DFT results

Within PBEsol, Co₆AlGa [P4/mmm] (biaxial ε_∥ = +0.75%, (110) plane) is found to have a strain component in the direction normal to (110) of -0.827 %.
Within r2SCAN, In₃Ga₄P₆As [Cm] (biaxial ε_∥ = -2.25%, (100) plane) is found to have a unit-cell parameter a of 17.76 Å, a cell parameter along the b axis of 3.915 Å, a unit cell dimension c of 9.612 Å, a calculated density of 4.736 g/cm3, an average nearest-neighbour interatomic distance of 2.382 Å and a distance from phosphorus to the closest atom in its first coordination shell of 2.319 Å.